formula; space group; system; method; remark; electron affinity [eV]; expt.
Ba7 Ca1 Ir2 O12(10-11); R32; Ba termination above O, from the bulk band edges; HSE06; The ionisation energy lies outside the usual range, so it may be wrong; 2.28; -
Ag1 Al1 Cd2 Te4(110); I-42m; AgAlTe2 termination above Te, from the bulk band edges; HSE06; -; 3.88; -
O6 Si2 Zr1(110); C2/c; O termination above ZrO, from the bulk band edges; HSE06; -; 1.42; -
Rb2KBiF6; Fm-3m; (100) surface, ending in F over 2 Rb, from the bulk band edges; HSE06; -; 0.52; -
Al2S3; I41/amd; (001) surface, ending in 2 S over 2 Al, from the bulk band edges; r²SCAN; -; 4.07; -
ordered GeSe0.75S0.25(-112); P-1; 2 Se termination above Se, from the bulk band edges; r2SCAN+rVV10; -; 4.20; -
B1 P1 Si2(112); I-42d; Si termination above Si and BP, from the bulk band edges; r²SCAN; -; 4.77; -
Al2 Cu3 Ga1 Se6(001); C2; CuAlSe2 termination above CuAlSe2 and CuAlSe2, from the bulk band edges; r²SCAN; -; 4.14; -
Ir1 O4 Y1(10-1); P21/c; half a layer of O termination above half a layer of O and O, from the bulk band edges; r²SCAN; -; 5.50; -
MgB9N; R-3m; (01-12) surface, ending in Mg (out of MgN) over N (out of MgN) and B, from the bulk band edges; r²SCAN; -; 2.98; -
Cs2PoI6; Fm-3m; (111) surface, ending in CsI3 over Po, from the bulk band edges; r2SCAN+rVV10; -; 4.27; -
CaAl2Si2-type BaMg2As2(10-11); P-3m1; Mg termination above As, from the bulk band edges; r2SCAN+rVV10; -; 2.39; -
Ni2SiO4; Pnma; (100) surface, ending in Ni over 2 O, from the bulk band edges; r2SCAN+U; -; 1.84; -
O6 Sc3 V1(10-11); R-3; half a layer of V termination above O, from the bulk band edges; HSE06; -; 2.42; -
BaSrLaBiO6; P-1; (1-12) surface, ending in 2 O over O, from the bulk band edges; HSE06; -; 3.05; -
Ba3 Mg1 O6 Pt1(10-11); R-3c; Ba termination above O, from the bulk band edges; HSE06; -; 0.15; -
half-Heusler YPdSb; F-43m; (111) surface, ending in half a plane of Y over Pd, from the bulk band edges; HSE06; -; 1.71; -
NaNd2IrO6; P21/c; (001) surface, ending in 2 O over NaIr, from the bulk band edges; r²SCAN; 4f levels left out; 4.61; -
Ag2F5; P-1; (1-10) surface, ending in Ag over 2 F, from the bulk band edges; HSE06; -; 7.34; -
Sr4Mn3O10; Cmce; (001) surface, ending in half a plane of O over SrMnO2, from the bulk band edges; r2SCAN+U; -; 3.82; -
platinous sulfide(001); P42/m; half a layer of Pt termination above 2 S, from the bulk band edges; r²SCAN; -; 5.56; -
SiO2; I-43m; (110) surface, ending in half a plane of O over 2 Si, from the bulk band edges; HSE06; -; 4.20; SiO2 (phase not stated): electron affinity 0.9 eV
calcium D-gluconate(101); C2; H (out of HO2) termination above O, H, 2 H, 2 O (out of HO2) and H, from the bulk band edges; HSE06; -; 1.06; -
Tl2Au2P2Se6; C2/m; (100) surface, ending in Tl over Se and 2 Se, from the bulk band edges; r2SCAN+rVV10; -; 3.82; -
perovskite calcium manganese oxide(100); Pnma; 2 O termination above Ca, from the bulk band edges; r2SCAN+U; -; 5.37; -
tristrontium diarsenate(10-11); R-3m; half a layer of Sr termination above Sr and O, from the bulk band edges; HSE06; -; -0.09; -
dilithium naphthalenedicarboxylate(111); P21/c; O (out of HC3O) termination above 2 H, HC3 (out of HC3O) and H, from the bulk band edges; HSE06; -; 3.35; -
K2SrCr2O8; R-3m; (01-12) surface, ending in O over K, from the bulk band edges; HSE06; -; 3.52; -
rhombohedral barium metatitanate(10-10); R3m; half a layer of O termination above BaTiO, from the bulk band edges; HSE06; -; 3.05; BaTiO3 (phase not stated): electron affinity 3.82 eV (conduction band minimum relative to vacuum)
ordered MgSe0.75S0.25(100); Pmn21; Mg2Se2 termination above Mg2SeS, from the bulk band edges; r2SCAN+rVV10; -; 3.19; -
KNiGa2(PO4)3·2H2O(110); C2/c; O termination above H, half a layer of O and P, from the bulk band edges; HSE06; -; 2.58; -
strontium metaphosphate(001); P21/c; Sr termination above O, from the bulk band edges; HSE06; -; -0.89; -